| crystal | symmetry | method | energy relative to the Pmn21 structure [meV/atom] |
|---|---|---|---|
| BeZnSe2 | I-42d | r²SCAN | -10.11 |